{"formula": "SrAl2Si2O8", "sg": "C2/c", "case": "electrons", "xc": "HSE06+SOC", "Seebeck coefficient at 600 K (doping 1e+18 per cm³) [μV/K]": -485, "Seebeck coefficient at 600 K (doping 1e+19 per cm³) [μV/K]": -290, "Seebeck coefficient at 600 K (doping 1e+20 per cm³) [μV/K]": -118}
{"formula": "Lu2Zr2O7", "sg": "No. 12", "case": "conduction electrons", "xc": "r2SCAN+SOC", "Seebeck coefficient at 600 K (doping 1e+18 per cm³) [μV/K]": -496, "Seebeck coefficient at 600 K (doping 1e+19 per cm³) [μV/K]": -300, "Seebeck coefficient at 600 K (doping 1e+20 per cm³) [μV/K]": -126}
{"formula": "Mg2AlSbO6", "sg": "No. 146", "case": "conduction electrons", "xc": "HSE06+SOC", "Seebeck coefficient at 600 K (doping 1e+18 per cm³) [μV/K]": -470, "Seebeck coefficient at 600 K (doping 1e+19 per cm³) [μV/K]": -275, "Seebeck coefficient at 600 K (doping 1e+20 per cm³) [μV/K]": -108}
{"formula": "MgBe2Se3", "sg": "No. 9", "case": "conduction electrons", "xc": "r2SCAN+SOC", "Seebeck coefficient at 600 K (doping 1e+18 per cm³) [μV/K]": -480, "Seebeck coefficient at 600 K (doping 1e+19 per cm³) [μV/K]": -288, "Seebeck coefficient at 600 K (doping 1e+20 per cm³) [μV/K]": -141}
{"formula": "ZnBeTe2", "sg": "No. 122", "case": "conduction electrons", "xc": "r2SCAN+SOC", "Seebeck coefficient at 600 K (doping 1e+18 per cm³) [μV/K]": -575, "Seebeck coefficient at 600 K (doping 1e+19 per cm³) [μV/K]": -380, "Seebeck coefficient at 600 K (doping 1e+20 per cm³) [μV/K]": -205, "Seebeck coefficient at 600 K (doping 1e+21 per cm³) [μV/K]": -107}
{"formula": "Ba2ZnO3", "sg": "C2/c", "case": "electrons", "xc": "r2SCAN+SOC", "Seebeck coefficient at 600 K (doping 1e+18 per cm³) [μV/K]": -476, "Seebeck coefficient at 600 K (doping 1e+19 per cm³) [μV/K]": -284, "Seebeck coefficient at 600 K (doping 1e+20 per cm³) [μV/K]": -136, "Seebeck coefficient at 600 K (doping 1e+21 per cm³) [μV/K]": -72}
{"formula": "La3BiO3", "sg": "No. 12", "case": "conduction electrons", "xc": "r2SCAN+SOC", "remark": "The undoped crystal's own electrons and holes change the coefficient by 10 μV/K or more up to 10¹⁸ per cm³ at 600 K and up to 10²⁰ at 900 K, and the second set's often at heavier doping and lower temperature too. Those values, of which some even have their sign reversed, hang on the gap, and on giving electrons and holes the same relaxation time. r2SCAN usually makes a gap too narrow. HSE06 gives these bands a gap of 0.89 eV", "Seebeck coefficient at 600 K (doping 1e+18 per cm³) [μV/K]": -301, "Seebeck coefficient at 600 K (doping 1e+19 per cm³) [μV/K]": -524, "Seebeck coefficient at 600 K (doping 1e+20 per cm³) [μV/K]": -335, "Seebeck coefficient at 600 K (doping 1e+21 per cm³) [μV/K]": -157}
{"formula": "PrBO3", "sg": "No. 62", "case": "holes", "xc": "r2SCAN+SOC", "Seebeck coefficient at 600 K (doping 1e+18 per cm³) [μV/K]": 722, "Seebeck coefficient at 600 K (doping 1e+19 per cm³) [μV/K]": 524, "Seebeck coefficient at 600 K (doping 1e+20 per cm³) [μV/K]": 327, "Seebeck coefficient at 600 K (doping 1e+21 per cm³) [μV/K]": 143}